We ran PBE on Se_P (next to 6 Al) in ScAl₂P₃ (P6̄m2, No. 187) (substituted fraction x = 1/12) (remark: doubtful: the average over energy may be far from the value at the Fermi level itself, and can even change the other way) and found that its mean density of states in a window of roughly ±0.4 eV centred on EF is 0.213 states/eV per atom.
We ran PBE on In_Mo in a sheet of ordered W₀.₅Mo₀.₅Te₂ (substituted fraction x = 1/6) and found that its mean density of states in a window of roughly ±0.4 eV centred on EF is 0.336 states/eV per atom.
When Fe₂CoPd (Pmma, No. 51) is calculated with optB88-vdW, the mean density of states in a window of roughly ±0.4 eV centred on EF is 0.773 states/eV per atom, the spin polarisation of the electronic states near the Fermi level is -59.42 % and the maximum local spin moment is 2.888 μ_B.
When TaNb₂C₃ (Immm, No. 71) is calculated with PBEsol, the mean density of states in a window of roughly ±0.4 eV centred on EF is 0.340 states/eV per atom, the free-carrier plasma energy averaged over all directions is 7.262 eV, the mean ρ0 × λ over crystal directions is 7.869 10⁻¹⁶ Ω m² and the energy relative to the composition-weighted average of TaC and NbC in their Fm3̄m forms is -4.003 meV atom⁻¹.
When Ti2V2Si3Ge (Fmm2) is calculated with PBE, the mean density of states in a window of roughly ±0.4 eV centred on EF is 0.642 states/eV per atom.
We ran r2SCAN on C substituting for N in HfZrN (Pmn21) (25% C) and found that its mean density of states in a window of roughly ±0.4 eV centred on EF is 0.436 states/eV per atom.
When Ti substituting for Ta in TaIrCo2 (P4/mmm) (25% Ti) is calculated with WC, the mean density of states in a window of roughly ±0.4 eV centred on EF is 0.896 states/eV per atom.
We ran PBE on S_P (next to 1 Ge, 2 Mg and 1 Zn) in Mg₂ZnSi₂GeP₆ (Cm, No. 8) (16.7% S substitution) and found that its mean density of states in a window of roughly ±0.4 eV centred on EF is 0.192 states/eV per atom.